zinc-blende gallium arsenide [F4̄3m], H in an interstitial position adjacent to an As-on-Ga antisite defect (Hᵢ–As_Ga), charge 0, spin 1/2, about C3v symmetry, nucleus: As with 3 Ga at 2.45 to 2.46 Å and 1 As at 2.52 Å, with the most spin, mean of 3 alike
functional: PBEsol on HSE06 geometries
remark: this charge is never the stable one; the isotropic part lacks core polarization; in a test radical the isotropic part was over 25% off the all-electron value
⁷⁵As isotropic hyperfine coupling constant a_iso: 102 MHz
axial hyperfine interaction parameter b for ⁷⁵As (where A∥ = a + 2b): 50.7 MHz